{"compound": "Y₆Bi₃SbTe₂", "space_group": "C2/m", "method": "r2SCAN+rVV10", "volume-specific absorption cross-section σ_abs/V of a small sphere in H₂O (400–700 nm) [μm²/μm³]": 11, "volume-specific absorption cross-section σ_abs/V of a small sphere in H₂O (700–1350 nm) [μm²/μm³]": 9.1}
{"compound": "YFe₂Si₂B", "space_group": "P4/mmm", "method": "r2SCAN", "volume-specific absorption cross-section σ_abs/V of a small sphere in H₂O (400–700 nm) [μm²/μm³]": 14, "volume-specific absorption cross-section σ_abs/V of a small sphere in H₂O (700–1350 nm) [μm²/μm³]": 5.7}
{"compound": "EuPdAl₄Si₂", "space_group": "P4/mmm", "method": "r2SCAN", "volume-specific absorption cross-section σ_abs/V of a small sphere in H₂O (400–700 nm) [μm²/μm³]": 11, "volume-specific absorption cross-section σ_abs/V of a small sphere in H₂O (700–1350 nm) [μm²/μm³]": 5.3}
{"compound": "BaGa2Sn6", "space_group": "P4/mmm", "method": "r2SCAN", "volume-specific absorption cross-section σ_abs/V of a small sphere in H₂O (400–700 nm) [μm²/μm³]": 7.1, "volume-specific absorption cross-section σ_abs/V of a small sphere in H₂O (700–1350 nm) [μm²/μm³]": 2.3}
{"compound": "Sr₃Pd₂₀Si₆", "space_group": "Fm3̄m", "method": "r2SCAN", "volume-specific absorption cross-section σ_abs/V of a small sphere in H₂O (400–700 nm) [μm²/μm³]": 20, "volume-specific absorption cross-section σ_abs/V of a small sphere in H₂O (700–1350 nm) [μm²/μm³]": 5.3}
{"compound": "ErCd₂", "space_group": "P6/mmm", "method": "r2SCAN", "volume-specific absorption cross-section σ_abs/V of a small sphere in H₂O (400–700 nm) [μm²/μm³]": 22, "volume-specific absorption cross-section σ_abs/V of a small sphere in H₂O (700–1350 nm) [μm²/μm³]": 6.4}
{"compound": "MgHfCuIn", "space_group": "P4mm", "method": "r2SCAN", "volume-specific absorption cross-section σ_abs/V of a small sphere in H₂O (400–700 nm) [μm²/μm³]": 11, "volume-specific absorption cross-section σ_abs/V of a small sphere in H₂O (700–1350 nm) [μm²/μm³]": 5.9}
{"compound": "V2Rh9Zn", "space_group": "P4/mmm", "method": "r2SCAN", "volume-specific absorption cross-section σ_abs/V of a small sphere in H₂O (400–700 nm) [μm²/μm³]": 6.4, "volume-specific absorption cross-section σ_abs/V of a small sphere in H₂O (700–1350 nm) [μm²/μm³]": 2.0}
{"compound": "NiBiAs", "space_group": "P2₁/c", "method": "r2SCAN", "volume-specific absorption cross-section σ_abs/V of a small sphere in H₂O (400–700 nm) [μm²/μm³]": 10, "volume-specific absorption cross-section σ_abs/V of a small sphere in H₂O (700–1350 nm) [μm²/μm³]": 4.1}
{"compound": "HoNi₂P₂", "space_group": "I4/mmm", "method": "r2SCAN", "volume-specific absorption cross-section σ_abs/V of a small sphere in H₂O (400–700 nm) [μm²/μm³]": 16, "volume-specific absorption cross-section σ_abs/V of a small sphere in H₂O (700–1350 nm) [μm²/μm³]": 6.0}
{"compound": "Ti₄InBi", "space_group": "Cmmm", "method": "r2SCAN", "volume-specific absorption cross-section σ_abs/V of a small sphere in H₂O (400–700 nm) [μm²/μm³]": 13, "volume-specific absorption cross-section σ_abs/V of a small sphere in H₂O (700–1350 nm) [μm²/μm³]": 4.4}
{"compound": "VCrC", "space_group": "P3m1", "method": "r2SCAN", "volume-specific absorption cross-section σ_abs/V of a small sphere in H₂O (400–700 nm) [μm²/μm³]": 10, "volume-specific absorption cross-section σ_abs/V of a small sphere in H₂O (700–1350 nm) [μm²/μm³]": 3.6}
{"compound": "La₃CuZn₂", "space_group": "Cmmm", "method": "r2SCAN", "volume-specific absorption cross-section σ_abs/V of a small sphere in H₂O (400–700 nm) [μm²/μm³]": 21, "volume-specific absorption cross-section σ_abs/V of a small sphere in H₂O (700–1350 nm) [μm²/μm³]": 5.6}
{"compound": "YRu2Sb2", "space_group": "I4/mmm", "method": "r2SCAN", "volume-specific absorption cross-section σ_abs/V of a small sphere in H₂O (400–700 nm) [μm²/μm³]": 15, "volume-specific absorption cross-section σ_abs/V of a small sphere in H₂O (700–1350 nm) [μm²/μm³]": 7.0}
{"compound": "V₆FeCo", "space_group": "P4/mmm", "method": "r2SCAN", "volume-specific absorption cross-section σ_abs/V of a small sphere in H₂O (400–700 nm) [μm²/μm³]": 9.4, "volume-specific absorption cross-section σ_abs/V of a small sphere in H₂O (700–1350 nm) [μm²/μm³]": 3.1}
{"compound": "Sc₂PtAu", "space_group": "Pmc2₁", "method": "r2SCAN", "volume-specific absorption cross-section σ_abs/V of a small sphere in H₂O (400–700 nm) [μm²/μm³]": 18, "volume-specific absorption cross-section σ_abs/V of a small sphere in H₂O (700–1350 nm) [μm²/μm³]": 7.5}